| formula | symmetry | theory | result |
|---|---|---|---|
| Si2 Ta3 | #127 | r2SCAN | volume 16 Å³/atom |
| Pb1 Sn1 Te4 | #164 | r²SCAN+rVV10, from the optical spectrum | plasma energy of the free electrons 2.46 eV |
| Ba1 In2 Te4 | #97 | r2SCAN | formation energy -1.0 eV/atom |
| Pt1 Rb2 Se2 | #71 | r2SCAN | electronic permittivity 5.42 |
| scandium niobate | #30 | r2SCAN | formation energy -3.3 eV/atom |
| CrB-type YGe | Cmcm | r2SCAN | volume 23 Å³/atom |
| La5Sn3 | I4/mcm | r2SCAN | volume 33 Å³/atom |
| niobium gallium carbide MAX phase | - | r2SCAN | calculated band gap 0.0 eV |
| SrIn2O4 | Fd-3m | r2SCAN | electronic permittivity by r2SCAN 3.78 |
| TlGeI3 | R3m | HSE06 | calculated band gap 1.0 eV |
| Br1 Mo1 Te4 | #2 | rev-vdW-DF2 | density 6.28 g/cm³; energy above competing phases -5 meV/atom |
| Bi2 Na3 Nd1 | #164 | PBEsol, at 300 K with vibrations | volume at 300 K with vibrations by PBEsol 29.09 Å³ per atom |